Formula; Space group; Functional; Result
Rb2MgNp2S6; C2/m; r²SCAN+rVV10; effective mass of electrons 7.50 m_e
TlPuO; P4/nmm; DFT-r2SCAN; net spin moment 1.7 μB per atom
NaHoCl4; P2/c; r²SCAN+rVV10; heat of formation -2.5 eV/atom
Y4CoAg; F-43m; DFT-r2SCAN; "wavelength at the reflectance minimum 530 nm; reflectivity at the dip 55 %"